Calculations on CdZnGeO4 [Imma] (+1.5% (010) biaxial strain, out-of-plane dimension fixed) with DFT (PBEsol) yield a mean NN distance of 1.982 Å, a shortest bond length from O to its first coordination sphere of 1.891 Å and a distance from O to its farthest first-shell neighbor of 2.246 Å.
With DFT (PBE), we obtain for SrIn2SbP [P6_3mc] (in the unit cell of CaIn2SbP) a mean NN distance of 2.810 Å and an average Sr-site bond length (6 nearest neighbors) of 3.178 Å.
With rev-vdW-DF2, we obtain for a freestanding sheet of GeSb2Se4 (biaxially strained in plane by +0.75%) a mean NN distance of 2.791 Å, a distance between the outermost atomic planes of 10.45 Å, a shortest bond length from Sb to its first coordination sphere of 2.802 Å and a distance from Sb to its farthest first-shell neighbor of 3.004 Å.
Calculations on CaPd2Ge2 [I4/mmm] (on the lattice of CaCo2Ge2) with DFT (PBE) yield a mean NN distance of 2.515 Å and an average Pd-site bond length (4 nearest neighbors) of 2.440 Å.
With DFT (r2SCAN), we obtain for BaSrZr2O6 [Pmm2] (+1.5% (001) biaxial strain, out-of-plane dimension fixed) a mean NN distance of 2.252 Å and a distance from O to its farthest first-shell neighbor of 2.148 Å.
With DFT (PBE), we obtain for Al7InN4P4 [Cm] (+3% (010) biaxial strain, out-of-plane dimension fixed) a mean NN distance of 2.092 Å, a shortest bond length from P to its first coordination sphere of 2.355 Å and a distance from P to its farthest first-shell neighbor of 2.468 Å.
Calculations on wurtzite gallium antimonide ([1-100], [11-20] shear strain component = +1.12%) with DFT (PBEsol) yield a mean NN distance of 2.639 Å, a shortest bond length from Sb to its first coordination sphere of 2.639 Å and a distance from Sb to its farthest first-shell neighbor of 2.654 Å.
Calculations on InAlO3 [R32] (-4.5% biaxial strain in the (0001) plane, other dimensions held) with DFT (PBEsol) yield a mean NN distance of 1.913 Å, a shortest bond length from O to its first coordination sphere of 1.860 Å and a distance from O to its farthest first-shell neighbor of 2.010 Å.
With DFT (PBE), we obtain for Ba2AgSi3 [Fddd] (+2.4% uniaxial strain along [001], other dimensions held) a mean NN distance of 2.789 Å, a shortest bond length from Ba to its first coordination sphere of 3.419 Å and a distance from Ba to its farthest first-shell neighbor of 3.669 Å.
Calculations on Na2Sr2CS [P-6] (+3% uniaxial strain along [0001], other dimensions held) with DFT (PBEsol) yield a mean NN distance of 2.788 Å, a shortest bond length from S to its first coordination sphere of 2.794 Å and a distance from S to its farthest first-shell neighbor of 3.178 Å.
Calculations on PbSi5N8 [R-3m] (+1.5% biaxial strain in the (0001) plane, other dimensions held) with DFT (PBE) yield a mean NN distance of 1.892 Å, a shortest bond length from N to its first coordination sphere of 1.812 Å and a distance from N to its farthest first-shell neighbor of 2.166 Å.
With r2SCAN+rVV10, we obtain for Sn4S4Se3Te [Pm] (in the unit cell of W4S4Se3Te) a mean NN distance of 2.541 Å and an average Sn-site bond length (6 nearest neighbors) of 2.794 Å.
Calculations on RuNiSi4 [P4/mmm] (+3% (110) biaxial strain, out-of-plane dimension fixed) with DFT (PBE) yield a mean NN distance of 2.425 Å, a shortest bond length from Si to its first coordination sphere of 2.410 Å and a distance from Si to its farthest first-shell neighbor of 3.070 Å.
With DFT (PBEsol), we obtain for ReMoO6 [P4mm] (+3% [100] uniaxial strain, lateral dimensions fixed) a mean NN distance of 1.863 Å, a shortest bond length from O to its first coordination sphere of 1.815 Å and a distance from O to its farthest first-shell neighbor of 1.987 Å.
Calculations on NbMoAs2 [P-6m2] ([1-100], [11-20] shear strain component = +2.4%) with DFT (PBEsol) yield a mean NN distance of 2.585 Å, a shortest bond length from As to its first coordination sphere of 2.557 Å and a distance from As to its farthest first-shell neighbor of 2.695 Å.
With DFT (PBE), we obtain for Sc4Ga3BN8 [Pm] (in the unit cell of In4Ga3BN8) a mean NN distance of 1.925 Å and an average Sc-site bond length (4 nearest neighbors) of 2.127 Å.
With DFT (PBEsol), we obtain for double perovskite LiLa2TaO6 (+2% (001) biaxial strain, out-of-plane dimension fixed) a mean NN distance of 2.092 Å, a shortest bond length from O to its first coordination sphere of 1.993 Å and a distance from O to its farthest first-shell neighbor of 2.456 Å.
Calculations on Fe2GeS4 (iron germanium sulfide) [Fd-3m] (+1.6% (001) biaxial strain, out-of-plane dimension fixed) with DFT (PBEsol) yield a mean NN distance of 2.280 Å, a shortest bond length from S to its first coordination sphere of 2.257 Å and a distance from S to its farthest first-shell neighbor of 2.421 Å.
Calculations on BiAlO3 [R3m] (+3% (0001) biaxial strain, out-of-plane dimension fixed) with DFT (r2SCAN) yield a mean NN distance of 1.958 Å and a shortest bond length from O to its first coordination sphere of 1.889 Å.
With DFT (PBEsol), we obtain for MoAl2B2 [Imm2] (in the unit cell of CrAl2B2) a mean NN distance of 1.993 Å and an average Mo-site bond length (4 nearest neighbors) of 2.188 Å.
With DFT (PBE), we obtain for Mo2Pt2Cu [I4mm] (in the unit cell of Mo2Ag2Cu) a mean NN distance of 2.696 Å and an average Pt-site bond length (12 nearest neighbors) of 2.816 Å.
Calculations on GaAl2P3 [Imm2] (in the unit cell of GaAl2As3) with DFT (PBE) yield a mean NN distance of 2.480 Å and an average P-site bond length (4 nearest neighbors) of 2.483 Å.
With DFT (r2SCAN), we obtain for corundum-type In2O3 [R-3c] (+4.5% shear strain between [1-100] and [0001]) a mean NN distance of 2.119 Å, a shortest bond length from In to its first coordination sphere of 2.113 Å and a distance from In to its farthest first-shell neighbor of 2.302 Å.
With rev-vdW-DF2, we obtain for Sn3GeO4 [C2/m] (+3% [001] uniaxial strain, lateral dimensions fixed) a mean NN distance of 2.137 Å, a shortest bond length from Ge to its first coordination sphere of 1.974 Å and a distance from Ge to its farthest first-shell neighbor of 1.974 Å.
Calculations on Zn2SnGeO6 [R3] (+3% (10-10) biaxial strain, out-of-plane dimension fixed) with DFT (PBE) yield a mean NN distance of 1.999 Å, a shortest bond length from O to its first coordination sphere of 1.939 Å and a distance from O to its farthest first-shell neighbor of 2.369 Å.
With DFT (PBEsol), we obtain for SrZr3O6 [P4/mmm] (in the unit cell of SrTi3O6) a mean NN distance of 2.062 Å and a Zr-site bond distance averaged over the first neighbor shell of 2.255 Å.
With DFT (PBEsol), we obtain for RbCd4P3 [R-3m] (in the unit cell of KCd4P3) a mean NN distance of 2.670 Å and an average Rb-site bond length (12 nearest neighbors) of 3.552 Å.
Calculations on PdPtNi2 [P4mm] (on the lattice of CoPtNi2) with DFT (PBE) yield a mean NN distance of 2.473 Å and an average Pd-site bond length (12 nearest neighbors) of 2.655 Å.
Calculations on NbTa2Si6 [C222] (on the lattice of NbV2Si6) with DFT (PBE) yield a mean NN distance of 2.521 Å and an average Ta-site bond length (10 nearest neighbors) of 2.641 Å.
With DFT (PBE), we obtain for Ta2NbAl9 [Fmmm] (+1.6% [001] uniaxial strain, lateral dimensions fixed) a mean NN distance of 2.728 Å, a shortest bond length from Ta to its first coordination sphere of 2.728 Å and a distance from Ta to its farthest first-shell neighbor of 2.899 Å.
Calculations on SrSi (strontium monosilicide) [Cmcm] (in the unit cell of CaSi) with DFT (PBEsol) yield a mean NN distance of 2.727 Å and an average Sr-site bond length (15 nearest neighbors) of 3.440 Å.
Calculations on InSbS3 [R3m] (in the unit cell of InSbSe3) with PBE+D3(BJ) yield a mean NN distance of 2.684 Å and a S-site bond distance averaged over the first neighbor shell of 2.763 Å.